Simulation summary

Compound; Space group; Case; Theory; Activation energy for Cu diffusion in the perfect crystal from MD with a universal potential [eV]
Lu2Cu5Zn2S8; Pm, monoclinic; element: Cu, temperature: 600, vacancies: 0; PET-MAD, by classical dynamics; 0.30
Cu2ZrGeS4; Pm, monoclinic; element: Cu, temperature: 600, vacancies: 0; PET-MAD, by classical dynamics; 0.44